hydroxylated (101) face of α-cristobalite (SiO2) bearing 4.9 Q³ silanols per nm², etch step (*CH2)Si(CH3)3 + HCl(g) → *CH3 + SiCl(CH3)3(g) (HCl breaking the last Si-C back bond), in-plane cell area of 1.63 nm² by rev-vdW-DF2//r2SCAN+rVV10 (remark: not checked against measurements) → E_ads of the reactant (negative if bound) -0.30 eV, ΣE(isolated products) − ΣE(isolated reactants) -0.85 eV, net energy change from separated reactants to separated products at the best site located -0.91 eV, reaction energy ΔE_r (free reactants to adsorbed products, desorption excluded) -1.43 eV, desorption energy E_des of the volatile product 0.58 eV